Simulation summary

cubic diamond (C), defect pair of substitutional S and a native C interstitial, C1-symmetric defect with net charge +2 by HSE06 at r2SCAN's lattice → minimum C-C bond distance at the defect site 1.302 angstrom